{"compound": "La3Al2MoO9", "space_group": "P-3m1", "method": "r2SCAN+U", "mean Bader charge (La) [e]": 2.14, "mean Bader charge (Al) [e]": 2.60, "mean Bader charge (Mo) [e]": 1.95, "mean Bader charge (O) [e]": -1.51}
{"compound": "C9H8ClN9O6", "space_group": "P-1", "method": "r2SCAN+rVV10", "mean Bader charge (C) [e]": 0.50, "mean Bader charge (H) [e]": 0.34, "mean Bader charge (O) [e]": -0.47, "mean Bader charge (N) [e]": -0.41, "mean Bader charge (Cl) [e]": -0.76}
{"compound": "Mg6ZnIn2", "space_group": "P4_2/mnm", "method": "r2SCAN", "mean Bader charge (Mg) [e]": 1.16, "mean Bader charge (Zn) [e]": -1.56, "mean Bader charge (In) [e]": -2.69}
{"compound": "Pd3Ag2Se2", "space_group": "C2/m", "method": "r2SCAN", "mean Bader charge (Pd) [e]": 0.04, "mean Bader charge (Ag) [e]": 0.24, "mean Bader charge (Se) [e]": -0.30}
{"compound": "La5Ir2Sn2", "space_group": "Cmce", "method": "r2SCAN", "mean Bader charge (La) [e]": 1.32, "mean Bader charge (Ir) [e]": -1.86, "mean Bader charge (Sn) [e]": -1.43}
{"compound": "C6H24Br2N4O2", "space_group": "P2_1/c", "method": "r2SCAN+rVV10", "mean Bader charge (C) [e]": 0.32, "mean Bader charge (H) [e]": 0.28, "mean Bader charge (O) [e]": -1.26, "mean Bader charge (N) [e]": -1.14, "mean Bader charge (Br) [e]": -0.74}
{"compound": "MnNi9Sb2", "space_group": "P4/mmm", "method": "r2SCAN", "mean Bader charge (Mn) [e]": 0.70, "mean Bader charge (Ni) [e]": -0.15, "mean Bader charge (Sb) [e]": 0.32}
{"compound": "In7AlSb8", "space_group": "F-43m", "method": "r2SCAN+rVV10", "mean Bader charge (In) [e]": 0.53, "mean Bader charge (Al) [e]": 1.74, "mean Bader charge (Sb) [e]": -0.68}
{"compound": "HfMn3", "space_group": "P3m1", "method": "r2SCAN", "mean Bader charge (Hf) [e]": 1.20, "mean Bader charge (Mn) [e]": -0.40}
{"compound": "CoP4O11", "space_group": "P2_1/c", "method": "r2SCAN+U", "mean Bader charge (Co) [e]": 1.58, "mean Bader charge (P) [e]": 3.87, "mean Bader charge (O) [e]": -1.55}
{"compound": "Cs4GeTe6", "space_group": "P2_1/c", "method": "r2SCAN+rVV10", "mean Bader charge (Cs) [e]": 0.77, "mean Bader charge (Ge) [e]": 0.40, "mean Bader charge (Te) [e]": -0.58}
{"compound": "Li3Sc3HfS8", "space_group": "R-3m", "method": "r2SCAN", "mean Bader charge (Li) [e]": 0.91, "mean Bader charge (Sc) [e]": 1.88, "mean Bader charge (Hf) [e]": 2.26, "mean Bader charge (S) [e]": -1.33}
{"compound": "quadruple perovskite YCu3Mn4O12", "method": "r2SCAN+U", "mean Bader charge (Y) [e]": 2.25, "mean Bader charge (Cu) [e]": 1.22, "mean Bader charge (Mn) [e]": 1.98, "mean Bader charge (O) [e]": -1.15}
{"compound": "Pr5Co19B6", "space_group": "P6/mmm", "method": "r2SCAN", "mean Bader charge (Pr) [e]": 1.42, "mean Bader charge (Co) [e]": -0.21, "mean Bader charge (B) [e]": -0.53}
{"compound": "Na4BaSb2", "space_group": "R-3m", "method": "r2SCAN+rVV10", "mean Bader charge (Na) [e]": 0.77, "mean Bader charge (Ba) [e]": 1.29, "mean Bader charge (Sb) [e]": -2.18}
{"compound": "RhPt2Au", "space_group": "R-3m", "method": "r2SCAN", "mean Bader charge (Rh) [e]": 0.23, "mean Bader charge (Pt) [e]": -0.12, "mean Bader charge (Au) [e]": 0.01}
{"compound": "RbK3Cd2H8", "space_group": "P-3m1", "method": "r2SCAN", "mean Bader charge (Rb) [e]": 0.80, "mean Bader charge (K) [e]": 0.84, "mean Bader charge (Cd) [e]": 0.48, "mean Bader charge (H) [e]": -0.53}
{"compound": "Mn2Bi3", "space_group": "R-3c", "method": "r2SCAN", "mean Bader charge (Mn) [e]": 0.54, "mean Bader charge (Bi) [e]": -0.36}
{"compound": "Y3AgAu2In3", "space_group": "P-62m", "method": "r2SCAN", "mean Bader charge (Y) [e]": 1.72, "mean Bader charge (Ag) [e]": -0.96, "mean Bader charge (Au) [e]": -1.79, "mean Bader charge (In) [e]": -0.21}
{"compound": "Bi2CuScSe5", "space_group": "Cmc2_1", "method": "r2SCAN+rVV10", "mean Bader charge (Bi) [e]": 1.11, "mean Bader charge (Cu) [e]": 0.35, "mean Bader charge (Sc) [e]": 1.77, "mean Bader charge (Se) [e]": -0.87}
{"compound": "Ba2MgB6O12", "space_group": "R-3", "method": "r2SCAN", "mean Bader charge (Ba) [e]": 1.68, "mean Bader charge (Mg) [e]": 1.78, "mean Bader charge (B) [e]": 2.41, "mean Bader charge (O) [e]": -1.63}
{"compound": "Ta6Nb3Ru", "space_group": "P2_1/m", "method": "r2SCAN", "mean Bader charge (Ta) [e]": 0.16, "mean Bader charge (Nb) [e]": 0.15, "mean Bader charge (Ru) [e]": -1.37}
{"compound": "LiCuMgF6", "space_group": "P42nm", "method": "r2SCAN", "mean Bader charge (Li) [e]": 0.92, "mean Bader charge (Cu) [e]": 1.78, "mean Bader charge (Mg) [e]": 1.80, "mean Bader charge (F) [e]": -0.75}
{"compound": "SrRhAuGa2", "space_group": "P4/nmm", "method": "r2SCAN", "mean Bader charge (Sr) [e]": 1.43, "mean Bader charge (Rh) [e]": -0.81, "mean Bader charge (Au) [e]": -1.23, "mean Bader charge (Ga) [e]": 0.31}
{"compound": "K2VI4Br2", "space_group": "C2/m", "method": "r2SCAN+U+rVV10", "mean Bader charge (K) [e]": 0.86, "mean Bader charge (V) [e]": 1.59, "mean Bader charge (I) [e]": -0.56, "mean Bader charge (Br) [e]": -0.53}
{"compound": "Ba5Ta2O9Cl2", "space_group": "P6_3/mmc", "method": "r2SCAN", "mean Bader charge (Ba) [e]": 1.61, "mean Bader charge (Ta) [e]": 2.90, "mean Bader charge (O) [e]": -1.35, "mean Bader charge (Cl) [e]": -0.85}
{"compound": "SmRh2Si2", "space_group": "I4/mmm", "method": "r2SCAN", "mean Bader charge (Sm) [e]": 1.62, "mean Bader charge (Rh) [e]": -1.01, "mean Bader charge (Si) [e]": 0.20}
{"compound": "NbNi2Zn", "space_group": "Fm-3m", "method": "r2SCAN", "mean Bader charge (Nb) [e]": 1.19, "mean Bader charge (Ni) [e]": -0.61, "mean Bader charge (Zn) [e]": 0.03}
{"compound": "NiTiTeO6", "space_group": "P-31c", "method": "r2SCAN+U", "mean Bader charge (Ni) [e]": 1.45, "mean Bader charge (Ti) [e]": 2.39, "mean Bader charge (Te) [e]": 3.43, "mean Bader charge (O) [e]": -1.21}
{"compound": "LaCeZn2As2O2", "space_group": "P4mm", "method": "r2SCAN", "mean Bader charge (La) [e]": 2.01, "mean Bader charge (Ce) [e]": 2.01, "mean Bader charge (Zn) [e]": 0.51, "mean Bader charge (As) [e]": -1.19, "mean Bader charge (O) [e]": -1.34}
{"compound": "Ca3PtBi2", "space_group": "Pnma", "method": "r2SCAN+rVV10", "mean Bader charge (Ca) [e]": 1.38, "mean Bader charge (Pt) [e]": -1.44, "mean Bader charge (Bi) [e]": -1.35}
{"compound": "SrPt3Al5", "space_group": "Cmcm", "method": "r2SCAN", "mean Bader charge (Sr) [e]": 1.47, "mean Bader charge (Pt) [e]": -3.59, "mean Bader charge (Al) [e]": 1.86}